Simulation summary

Task: estimate the r2SCAN+rVV10 result for (2,4-dimethylpentadienyl)(ethylcyclopentadienyl)ruthenium adsorbed on a full inhibitor layer of aniline (bound by aniline → C6H6N* + ½ H2; 4.5 per nm²), less one molecule per cell, on clean TiN(100) surface (1.78 nm² cell) (remark: not checked against measurements; its electronic state is in doubt).
Answer: molecular adsorption energy (negative if bound) -0.76 eV

Q: What does r²SCAN give for an In atom (bonded to 6 O; 3.93 Å from the defect) at an O vacancy (charge +2; the missing O was bonded to 2 In and 1 Ga; nearest metals In at 2.3 Å, In at 2.5 Å, Ga at 3.0 Å, In at 3.2 Å and Ga at 3.4 Å) in non-crystalline InGaZnO4 (remark: such values missed their lab check, which had only other elements; a learned potential made the glass)?
A: The quadrupole coupling C_Q of ¹¹⁵In is 185 MHz and the field-gradient asymmetry η is 0.14.

Q: What does B2GP-PLYP-D3(BJ)//ωB97X-D3(BJ) give for gaseous IrS2 (name: iridium disulfide)?
A: The electronic energy of the quartet relative to the doublet is 0.10 eV.

Q: What does r2SCAN+rVV10 give for wurtzite Al0.67Sc0.33N with La on 8.33% of the cation sites ((0001) film at -1% biaxial strain, one quasi-random Al28Sc16La4N48 cell) (remark: this method missed its lab check)?
A: The optical permittivity perpendicular to c is 5.46 and the optical permittivity along c is 5.57.

Task: estimate the TASK result for V_O near the interfaces of a HfO2/SiO2 bilayer on Si(001) (2.1 Å into the amorphous SiO2 from interface 2, the first interface of SiO2 with HfO2, at a site bonded to 2 Si) (remark: one site in one model; includes a wider rearrangement of the stack; not converged with the cell's size; the same calculation in HSE06 missed its lab check).
Answer: effective correlation energy U (charge +1) -0.52 eV

Task: estimate the optB88-vdW//r2SCAN+rVV10 result for the reaction [C4H9S]* + Hf(NMe2)4 → NMe2* + [C4H9S]Hf(NMe2)3 (Hf(NMe2)4 = tetrakis(dimethylamido)hafnium) at a full inhibitor layer of butanethiol (bound by BuSH + OH* → C4H9S* + H2O; 3.3 per nm²) on amorphous HfO2 surface with an OH density of 6.7 nm⁻² (1.19 nm² cell) (remark: not checked against measurements; one patch of a glass that a learned potential made).
Answer: reaction energy (from the separated reactants to the adsorbed products) -0.53 eV and reaction energy (from the separated reactants to the separated products) 0.10 eV

Task: estimate the r2SCAN with HSE06 band edges + a polaron self-interaction correction result for an Al atom occupying a Ti lattice site in tetragonal perovskite BaTiO3 (remark: the perfect host is probably unstable at 0 K; a charge may not be stable; this method missed its lab check on levels).
Answer: zero phonon line (electron capture at charge 0) 2.74 eV, relaxation energy (electron capture at charge 0) 0.93 eV, mean phonon energy (electron capture at charge 0) 54 meV, lower bound on the Huang Rhys factor (electron capture at charge 0) 17.3, classical barrier to nonradiative capture (electron capture at charge 0) 0.87 eV and emission width at 300 K (electron capture at charge 0) 0.60 eV

Q: What does r²SCAN give for an In atom (bonded to 5 O at 2.05 to 2.17 Å) in amorphous In-Ga-Zn-O (In:Ga:Zn = 2:1:2) (defect-free, quenched sample 3) (remark: such values missed their lab check, which had only other elements; a learned potential made the glass; the sign means little, as η is near 1)?
A: The quadrupole coupling C_Q of ¹¹⁵In is 125 MHz and the field-gradient asymmetry η is 1.

Q: What does transition-state theory on ωB97M-V//r2SCAN+rVV10 give for the reaction [C4H12NSi]* + Mo(CO)6 → [C4H12NSi]Mo(CO)5* + CO at a full inhibitor layer of bis(dimethylamino)dimethylsilane (bound by SiMe2(NMe2)2 + H* → SiC4H12N* + C2H7N; 1.8 per nm²), less one molecule per cell, on amorphous Al2O3 surface with an OH density of 7.2 nm⁻² (1.11 nm² cell, gas at 10 Pa) (remark: not checked against measurements; one patch of a glass that a learned potential made; the slab has a lower form; with estimated vibrations)?
A: The log10 of the net rate per site in s⁻¹, ignoring competing reactions (150 °C) is -10.3, the log10 of the net rate per site in s⁻¹, ignoring competing reactions (250 °C) is -8.5 and the log10 of the net rate per site in s⁻¹, ignoring competing reactions (350 °C) is -7.2.

Q: What does rev-vdW-DF2//r2SCAN+rVV10 give for the reaction H2O(g) → O(surface) + H2(g) on initially bare Ru(0001), after adsorbing 4.0 O per nm² (0.76 nm² cell) (remark: r2SCAN+rVV10 missed its lab check)?
A: The mean reaction energy (from zero up to this coverage) is -0.71 eV.

Task: estimate the optB88-vdW//rev-vdW-DF2 result for HF adsorbed at the Si-terminated (011) face of MnP-structured RhSi, with axes b < a < c (remark: the same calculation in rev-vdW-DF2 missed its lab check).
Answer: adsorption energy (negative if bound) -0.33 eV

Q: What does harmonic transition-state theory on r2SCAN+rVV10//rev-vdW-DF2 give for bond scission in Ta(NH)I4* to give TaI4* and NH* on the N-terminated ε-TaN(10-11) slab (remark: the same calculation in rev-vdW-DF2 missed its lab check on barriers)?
A: The log10 of the forward rate constant in s⁻¹ (200 °C) is -0.6, the log10 of the forward rate constant in s⁻¹ (300 °C) is 1.6, the log10 of the forward rate constant in s⁻¹ (400 °C) is 3.3 and the log10 of the backward rate constant in s⁻¹ (300 °C, per site at unit coverages) is -0.2.

Q: What does r²SCAN give for In2O3 (cubic, Ia-3) with 4.17% H occupancy of the O sublattice (1.9×10²¹ cm⁻³) (periodic array of neutral dopants, at the undoped r2SCAN lattice, no spin-orbit coupling) (remark: not checked against measurements)?
A: The Fermi level above the conduction band edge (undoped host with as many electrons in rigid bands) is 1.691 eV and the density of states at the Fermi level (undoped host with as many electrons in rigid bands) is 2.4e+21 per eV per cm³.

Q: What does r2SCAN+rVV10 give for the reaction Cu* + WCl6(g) → [1 W in Cu's place, with 5 Cl adsorbed]* + CuCl(g) at a top Cu atom (originally bonded to 1 O) on bare Cu2O(111) (1.24 nm² cell) (remark: not checked against measurements; a state may be metastable; its electronic state is in doubt; the new atom lies far from the old one's site)?
A: The reaction energy of the conversion is -4.02 eV.

Task: estimate the HISS result for an O vacancy with added F near the interface of SiO2 on Si0.75Ge0.25(001) strained to Si (1.8 Å into the amorphous SiO2 from interface 1) (remark: one site in one model; its depth differs with its charge; the same calculation in HSE06 missed its lab check).
Answer: transition level above valence band of Si0.75Ge0.25 (+1/0) 0.71 eV

Q: What does rev-vdW-DF2 give for a pseudomorphic V overlayer on Rh(111) (remark: the same calculation in r2SCAN+rVV10 missed its lab check on wetting; the program warned about an electronic state)?
A: The binding energy per atom of the first monolayer against free atoms (positive if bound) is 5.61 eV.